{"formula": "In2AlMg", "sg": "I-4m2", "xc": "HSE06", "calculated band gap [eV]": 0.00}
{"formula": "MoTaAs2", "sg": "Imm2", "case": "biaxial ε∥ = -2%, (100) plane", "xc": "PBEsol+DMFT", "largest lasting moment of a d shell in the paramagnet [μB]": 0.093, "largest instantaneous moment of a d shell [μB]": 1.754, "mass enhancement of the quasiparticles": 1.065}
{"formula": "GaNb", "sg": "Cmmm", "xc": "r2SCAN+rVV10", "energy of formation [eV/atom]": -0.32}
{"formula": "Ga2AuAlBa", "sg": "Imm2", "xc": "r2SCAN+SOC", "volume [Å³/atom]": 22.5}
{"formula": "Sn2SSe3", "sg": "P-3m1", "xc": "r2SCAN+rVV10", "volume [Å³/atom]": 25.6}
{"formula": "ZrIrCu", "sg": "Cmcm", "xc": "r2SCAN+D3(BJ)-ATM", "calculated band gap [eV]": 0.00}
{"formula": "B1 MgTe", "xc": "BLYP", "remark": "doubtful: it includes the strain energy of another functional's geometry", "energy relative to the R3m structure [meV/atom]": 210.9}
{"formula": "HfZnN2", "sg": "I-42d", "xc": "TASK", "remark": "doubtful", "hole mass (harmonic mean over directions) [m_e]": 1.315}